Calculated properties

compound & symmetry & system & method & remark & result \\
\hline
rutile-type MnF$_2$ & - & substitutional Bi on the Mn site (Bi$_{Mn}$), 1 in 8 & r2SCAN & doubtful: the run may have ended in a false, metastable or unconverged electronic or spin state & net magnetic moment of the simulation cell (spin only) 4 μ_B \\
CdBr$_2$ & - & substitutional In on the Cd site (In$_{Cd}$) in a sheet, 1 in 12 & PBE & - & net magnetic moment of the simulation cell (spin only) 1 μ_B; highest spin moment of any atom 0.313 μ_B \\
trigonal kalsilite (KAlSiO$_4$) & - & substitutional In on the Si site (In$_{Si}$), 1 in 6 & revTPSS & - & net magnetic moment of the simulation cell (spin only) 1 μ_B; highest spin moment of any atom 0.130 μ_B \\
Cr2O3 & R-3c & neutral O interstitial, 40-atom cell & PBEsol & - & net magnetic moment of the simulation cell (spin only) 0.000 μ_B; highest spin moment of any atom 2.110 μ_B \\
SiO$_2$ & P6$_3$22 & neutral interstitial Cu atom (Cu$_{i}$), 36-atom cell & PBE+D3(BJ) & - & net magnetic moment of the simulation cell (spin only) 1 μ_B; highest spin moment of any atom 0.422 μ_B \\
NiO & R$\bar{3}$m & substitutional Li on the Ni site (Li$_{Ni}$), 1 in 14 & PBEsol & doubtful & net magnetic moment of the simulation cell (spin only) 1 μ_B \\
AlN & F-43m & neutral N vacancy, 32-atom cell & PBEsol & doubtful & net magnetic moment of the simulation cell (spin only) 0.000 μ_B; highest spin moment of any atom 0.000 μ_B \\
MgCr$_2$O$_4$ & I4$_1$/amd & neutral Cr-on-Mg antisite defect (Cr$_{Mg}$), 28-atom cell & PBE & - & net magnetic moment of the simulation cell (spin only) 4 μ_B; highest spin moment of any atom 3.342 μ_B \\